Computed values

| Compound | Case | Theory | Remark | ¹⁷O quadrupolar coupling constant C_Q [MHz] | Quadrupole asymmetry parameter η |
|---|---|---|---|---|---|
| amorphous In-Ga-Zn-O (In:Ga:Zn = 2:1:2) | O atom (bonded to 3 In; 2.83 Å from the defect) at interstitial H (charge -1; as a hydroxyl; nearest metals In at 2.6 Å, Zn at 2.7 Å, In at 2.7 Å, In at 2.7 Å and In at 2.8 Å) | DFT-r2SCAN | such values missed their lab check; a learned potential made the glass; it may ionize in a larger cell; metals trap two of the electrons, and in HSE06 such forms are almost never as stable as charge +1; includes a lasting rearrangement of the glass | 4.44 | 0.63 |